formula; symmetry; theory; result
Ti16N19; No. 69; DFT (r2SCAN); atomic volume 11 Å³/atom
Cu2BeSiTe4; No. 121; DFT (r2SCAN); ε_elec from r2SCAN 10.75